Simulation summary

γ-FeSi2 by PBEsol => N(E) within ~0.2 eV of E_F 0.873 states/eV per atom, average Fermi velocity 4.090 10⁵ m/s
Mg2InGa [#123] by r2SCAN => N(E) within ~0.2 eV of E_F 0.357 states/eV per atom
Gd3ScO [#221], -1.2% biaxial strain in the (001) plane by HISS (remark: not the ground state) => N(E) within ~0.2 eV of E_F 0.384 states/eV per atom, spin polarisation near the Fermi level 34.62 %, maximum local spin moment 7.286 μB, elastic strain energy 2.399 meV atom⁻¹, mean in-plane normal stress in the tension-positive convention -1.325 GPa
Eu2CdBi2 [#36] by TASK => N(E) within ~0.2 eV of E_F 0.356 states/eV per atom, spin polarisation near the Fermi level 99.87 %, maximum local spin moment 6.633 μB
Sc3SiC [#221] by OFR2 => N(E) within ~0.2 eV of E_F 0.457 states/eV per atom
MgY2ScC [#123] by PBEsol => N(E) within ~0.2 eV of E_F 0.991 states/eV per atom, Hill shear modulus 51.51 GPa, E_VRH 125.9 GPa, stiffness matrix element C11 144.3 GPa, stiffness matrix element C12 36.55 GPa, stiffness matrix element C13 40.57 GPa
Nb2W3C2N3 [#187] by OFR2 => N(E) within ~0.2 eV of E_F 0.251 states/eV per atom
LaYNiCu [#38] by HSE06 => N(E) within ~0.2 eV of E_F 0.689 states/eV per atom
SrPtSb [#194] by r2SCAN+rVV10 => N(E) within ~0.2 eV of E_F 0.710 states/eV per atom
ScY3Ag2 [#123] by HSEsol => N(E) within ~0.2 eV of E_F 0.780 states/eV per atom
NbRh3 [Pm-3m], +3% biaxial strain in the (110) plane, other dimensions held by HSE06 => N(E) within ~0.2 eV of E_F 0.390 states/eV per atom, average Fermi velocity 6.463 10⁵ m/s, elastic strain energy 51.01 meV atom⁻¹, mean in-plane normal stress in the tension-positive convention 17.63 GPa
NbGa [#65] by r2SCAN => N(E) within ~0.2 eV of E_F 0.405 states/eV per atom, average Fermi velocity 5.774 10⁵ m/s, directionally averaged bare plasma frequency 5.641 eV, bulk resistivity × MFP, directional mean 10.96 10⁻¹⁶ Ω m²